Sc3Ni2Rh in P4/mmm | r2SCAN | heat of formation: -0.66 eV atom⁻¹
BaSrAuIn in Amm2 | r2SCAN | heat of formation: -0.60 eV atom⁻¹
Cs<sub>2</sub>RbOs<sub>3</sub>O<sub>12</sub> in #166 | r2SCAN | heat of formation: -1.37 eV atom⁻¹
Na<sub>3</sub>ZnH<sub>5</sub> in #140 | r2SCAN | heat of formation: -0.24 eV atom⁻¹
Mn<sub>3</sub>O<sub>4</sub>F<sub>2</sub> in #1 | r2SCAN+U | heat of formation: -2.17 eV atom⁻¹
Ta<sub>5</sub>CrRu<sub>4</sub> in #123 | r2SCAN | heat of formation: -0.33 eV atom⁻¹
Cu2TiGa in F-43m | r2SCAN | heat of formation: -0.20 eV atom⁻¹
Ca<sub>2</sub>PuO<sub>5</sub> in #15 | r2SCAN+U | heat of formation: -3.07 eV atom⁻¹
Cu<sub>2</sub>ZnOsO<sub>6</sub> in #15 | r2SCAN+U | heat of formation: -1.06 eV atom⁻¹
Hf8Co2Pt in C2/m | r2SCAN | heat of formation: -0.27 eV atom⁻¹
Ca<sub>8</sub>BiAs<sub>5</sub> in #82 | r2SCAN+rVV10 | heat of formation: -1.28 eV atom⁻¹
Cu<sub>2</sub>Al in #63 | r2SCAN | heat of formation: -0.22 eV atom⁻¹; vs experiment: Cu2Al (γ): formation enthalpy -68.9 kJ/mol
K4Ac3US8 in R-3m | r2SCAN+rVV10 | heat of formation: -2.08 eV atom⁻¹
HoTi<sub>2</sub>Ga<sub>4</sub> in #139 | r2SCAN | heat of formation: -0.61 eV atom⁻¹
Sc<sub>4</sub>Pt<sub>7</sub>Ga<sub>6</sub> in #229 | r2SCAN | heat of formation: -1.09 eV atom⁻¹
Mg<sub>3</sub>Pd<sub>4</sub>Ga<sub>7</sub> in #12 | r2SCAN | heat of formation: -0.45 eV atom⁻¹
La<sub>5</sub>Y<sub>3</sub>Te<sub>8</sub> in #166 | r2SCAN+rVV10 | heat of formation: -1.73 eV atom⁻¹
Tl3Ce2SnS6 in C2/m | r2SCAN+rVV10 | heat of formation: -1.28 eV atom⁻¹
NiPdCl6 in P-31c | r2SCAN+U+rVV10 | heat of formation: -0.73 eV atom⁻¹
CeAuGeH in #129 | r2SCAN | heat of formation: -0.68 eV atom⁻¹
Li<sub>4</sub>P<sub>2</sub>O<sub>7</sub> in #15 | r2SCAN | heat of formation: -2.54 eV atom⁻¹
CaRhPtGa<sub>2</sub> in #119 | r2SCAN | heat of formation: -0.85 eV atom⁻¹
CuPSe<sub>3</sub> in #148 | r2SCAN+rVV10 | heat of formation: -0.13 eV atom⁻¹
LiWF<sub>5</sub> in #15 | r2SCAN+U | heat of formation: -2.85 eV atom⁻¹